Simulation summary

Compound	Symmetry	Method	Remark	Result
WPt<sub>6</sub>Ga	P4/mmm	PET-OMat-S (machine-learned potential)	-	atomic volume 15.5 Å3/atom
MnPtAu<sub>2</sub>	P4/mmm	PET-OMat-S (machine-learned potential)	not the ground state	E<sub>form</sub> -0.19 eV per atom